First-principles data

Task: estimate the DFT-r2SCAN result for an O vacancy near the interface of m-HfO₂(001) on a-SiO₂ (d = 6.2 Å from interface 2 into a-SiO₂, local coordination 2 × Si) (remark: one site in one model; a metastable level in HSE06; includes a wider rearrangement of the stack; the same calculation in HSE06 missed its lab check).
Answer: transition level above valence band of monoclinic HfO2 (+1/0) 1.46 eV